DFT results

BH3 on Ir(211) with 3.7 preadsorbed B atoms per nm², supercell area of 1.09 nm² by rev-vdW-DF2 (remark: a bond is so stretched that an adsorbate may be little more than its pieces; an adsorbed state may be short-lived) → shortest bond from adsorbate B to surface Ir 2.18 Å, shortest bond from adsorbate H to surface Ir 1.66 Å, B-H bond length within the adsorbate 1.20 Å
trinickel silicide (Pm-3m, no. 221), vacancy-mediated Os diffusion, substituting for Ni, as a complex with a vacant Ni site by PBEsol on r2SCAN geometries (remark: not checked against measurements) → solute-vacancy binding energy (positive if they attract) 0.19 eV
wurtzite aluminum nitride, defect pair of a Ti substitutional on Al and H in an interstitial position, charge +1, spin 1/2, about Cs symmetry, nucleus: Al with 4 N at 1.87 to 1.89 Å, 3.16 Å from the atom with the most spin, mean of 2 alike by PBEsol on HSE06 geometries (remark: this charge is never the stable one; the isotropic part lacks core polarization) → isotropic ²⁷Al hyperfine coupling a 14.8 MHz, axial ²⁷Al hyperfine coupling b (A∥ = a + 2b) 1.09 MHz
an α-In2Se3-type monolayer of Al2O3, uniform polarization reversal at fixed lattice by r2SCAN (remark: not checked against measurements) → switching barrier 108.42 meV per 5-atom cell
4H-silicon carbide, defect pair of a Sc substitutional on Si and F in an interstitial position, 4H polytype, charge +1, spin 1/2, on the quasi-cubic site of Si, about Cs symmetry, nucleus: F with 1 C at 1.45 Å and 1 Sc at 1.88 Å, part of the defect, 2.48 Å from the atom with the most spin by PBEsol on HSE06 geometries (remark: in a test radical the isotropic part was over 25% off the all-electron value) → isotropic ¹⁹F hyperfine coupling a 69.8 MHz, axial ¹⁹F hyperfine coupling b (A∥ = a + 2b) 22.6 MHz
zinc-blende aluminum phosphide (F-43m, no. 216), La substitutional on Al, uncharged defects, concentration 1×10^20 cm^-3 by r2SCAN + T-matrix and Boltzmann transport (remark: this method missed its lab check) → lattice thermal conductivity at 300 K (free paths limited by boundaries to 20 nm) 10.9 W/(m K), lattice thermal conductivity at 300 K (free paths limited by boundaries to 100 nm) 20.9 W/(m K), lattice thermal conductivity at 300 K (free paths limited by boundaries to 1000 nm) 29.8 W/(m K)
amorphous In-Zn mixed oxide with a molar In-to-Zn ratio of 1:2, O atom (bonded to 4 Zn; 2.55 Å from the defect) at an O vacancy (charge +2; the missing O was bonded to 1 In and 3 Zn; nearest metals Zn at 1.9 Å, Zn at 2.3 Å, In at 2.3 Å, Zn at 2.6 Å and Zn at 2.9 Å) by LAK on r2SCAN geometries (remark: such values missed their lab check; a learned potential made the glass) → quadrupole coupling C_Q of ¹⁷O 3.16 MHz
H_i defect in amorphous In-Ga-Sn oxide, cation ratio In:Ga:Sn = 4:1:1, 155-atom model no. 2, EF = E_CBM, chemical potential from ½H2 by HISS (remark: a learned potential made the glass; not checked against measurements) → formation energy at the most stable site (charge +1) -1.23 eV, formation energy at the most stable site (charge -1, counting only the hydride at -1) 0.29 eV